DFT results

Q: What does r²SCAN give for La2Cu3Ga5 (P-4m2)?
A: The resistivity times mean free path along worst axis is 17.4 ×10⁻¹⁶ Ω m².

Q: What does r²SCAN give for Pt₂AgAu (C2/m, no. 12)?
A: The resistivity times mean free path along worst axis is 11.9 ×10⁻¹⁶ Ω m².

Task: estimate the r²SCAN result for Hf2TiN3 (I4/mmm).
Answer: resistivity times mean free path along worst axis 21.6 ×10⁻¹⁶ Ω m²

Q: What does r²SCAN give for AcPd₃Au₂ (P6/mmm, no. 191)?
A: The resistivity times mean free path along worst axis is 27.5 ×10⁻¹⁶ Ω m².

Task: estimate the r²SCAN result for LuNiAl₄ (Cmcm, no. 63).
Answer: resistivity times mean free path along worst axis 36.4 ×10⁻¹⁶ Ω m²

Q: What does r²SCAN give for YRhIn₂ (Cmcm, no. 63)?
A: The resistivity times mean free path along worst axis is 16.6 ×10⁻¹⁶ Ω m².

Task: estimate the r²SCAN result for Sc₃Cu (Pnma, no. 62).
Answer: resistivity times mean free path along worst axis 97.2 ×10⁻¹⁶ Ω m²

Q: What does r²SCAN give for BaNiCuGe₂ (I-4m2, no. 119)?
A: The resistivity times mean free path along worst axis is 27.1 ×10⁻¹⁶ Ω m².